First-principles data

Crystal, Symmetry, System, Theory, Result
strontium cyanate (SrC2O2N2), R3c, "antisite O on the N sublattice, site 18b, x/a = 0.04, y/b = 0.13, z/c = 0.38", HSE06, transition level above valence band (+1/-1) 3.99 eV; transition level below conduction band (+1/-1) 1.39 eV
BiSb3Te6 (100), Cm, 2 Te termination above Sb, r2SCAN+rVV10, mean surface energy 0.16 J/m²; cleavage energy 20.4 meV/Å²; mean tensile surface stress averaged over directions 0.2 N/m
Cs2ZnBr4, Pnma, "(001) surface, ending in Cs over 2 Br, from the bulk band edges", r2SCAN+rVV10, electron affinity 1.7 eV
Hf2Ni3Si4, Cmce, "(001) surface, ending in half a plane of Ni over Si", r2SCAN, work function 4.3 eV